Simulation summary

1. Bi1 Ca2 Ga1 O6 [P21/c]: r2SCAN Bader partial charge averaged over Ca sites 1.60 e, Bader partial charge averaged over Bi sites 2.57 e, Bader partial charge averaged over Ga sites 2.02 e, Bader partial charge averaged over O sites -1.30 e